the (0001) rhombohedral PrAuAl2 surface in R-3m, No. 166 was studied in RPBE, where its E_ads(C) from RPBE equals 2.17 eV. Within r²SCAN+rVV10, orthorhombic K2Mg3SiP4 in C222, No. 21 is found to have a heat of formation of -0.68 eV per atom. Within r²SCAN+rVV10, GaAlN2 in Pna21 is found to have a density of 4.78 g/cm³, a formation energy with respect to competing phases of 2 meV/atom and a cohesive energy of 5.29 eV per atom. Within r²SCAN+rVV10, monoclinic Mg2TeO5 in C2/c, No. 15 is found to have a bulk modulus B0 of 144 GPa. orthorhombic Ni2Se in Cmcm, No. 63 was studied in DFT (r2SCAN), where its V/N equals 16.0 Å³ per atom. Within r²SCAN+U, trigonal CuMn2O6 in P-31m, No. 162 is found to have a bulk modulus B0 of 165 GPa. Within DFT (r2SCAN), ScMoGe in Pnma is found to have a bulk modulus B0 of 143 GPa. the (701) tetragonal LaMg4Cu2 surface in P4_2/mnm, No. 136 was studied in DFT (r2SCAN), where its surface energy σ equals 1.00 J/m2. Within hybrid DFT (HSE06), tetragonal MgHg3S4 in I-42m, No. 121 is found to have a theoretical lowest direct bandgap of 1.34 eV, a density of 6.24 g/cm³ and a formation energy with respect to competing phases of 9 meV/atom. Within band alignment in G0W0 (on r²SCAN's bands), the (010) orthorhombic HgBe2S3 surface in Fdd2, No. 43 is found to have an E_vac − E_VBM at the G0W0 level of 7.22 eV and a depth of the G0W0 conduction band minimum below the vacuum level at the most stable surface of 3.61 eV. Within hybrid DFT (HSE06), BiAsO4 in I41/a is found to have a theoretical VBM–CBM gap of 4.40 eV. Substitutional In on the Sn site in tetragonal BeZnSn2As4 in I-4, No. 82 was studied in the study of a defect (r²SCAN, against HSE06's band edges), where its E_form (mid-gap Fermi level, growth conditions favoring the defect) equals -0.14 eV. The (0001) surface of Bi2AsTe in R-3m was studied in r²SCAN+rVV10, where its surface energy σ equals 0.36 J/m2. Within DFT (r2SCAN), monoclinic Cu8ScGa7O16 in C2/m, No. 12 is found to have a density of 6.06 g/cm³, a formation energy with respect to competing phases of 15 meV/atom and a cohesive energy of 4.77 eV per atom. Within r²SCAN+rVV10, rhombohedral MgAl2Se2S2 in R-3m, No. 166 is found to have a density of 3.19 g/cm³, a formation energy with respect to competing phases of 3 meV/atom and a cohesive energy of 4.26 eV per atom. triclinic Sr16Y7Bi8GeO48 in P1, No. 1 was studied in r²SCANh, where its density equals 6.46 g/cm³ and its formation energy with respect to competing phases equals 34 meV/atom.